tetragonal Hf0.75Zr0.25O2:Si (P42/nmc, Si at 6.25% of cations) (fully relaxed Hf23Zr7Si2O64 supercell, one special quasi-random structure) was studied in DFT-PBEsol (remark: the same calculation in r2SCAN+rVV10 missed its lab check; the tetragonal cell is distorted, and is tetragonal only on average), where its total energy relative to the ferroelectric orthorhombic phase (Pca21) equals -11.9 meV per formula unit.
tetragonal ZrO2 (P42/nmc) in which aluminum takes 6.25% of the metal sites by successively filling neighboring metal planes normal to the polar phase's c axis and is compensated by vacancies at 1.56% of the oxygen positions (unstrained Zr30Al2O63 supercell) was studied in r2SCAN+rVV10 (remark: this method missed its lab check), where its total energy relative to the ferroelectric orthorhombic phase (Pca21) equals 3.7 meV per formula unit.
tetragonal (P42/nmc) ZrO2 with Eu on 12.5% of the cation sites and compensating vacancies on 3.12% of the O sites (stress-free, one quasi-random Zr28Eu4O62 cell) was studied in DFT-PBEsol (remark: the same calculation in r2SCAN+rVV10 missed its lab check; a more distorted form of the stress-free polar phase is lower), where its total energy relative to the ferroelectric orthorhombic phase (Pca21) equals -50.3 meV per formula unit.
Within HSE06 on r2SCAN+rVV10 geometries, antipolar orthorhombic (Pbca) ZrO2 with Mg on 3.12% of the cation sites and Mo on 3.12% of the cation sites (stress-free, one quasi-random Zr30MgMoO64 cell) (remark: not checked against measurements) is found to have a total energy relative to the ferroelectric orthorhombic phase (Pca21) of -5.2 meV per formula unit.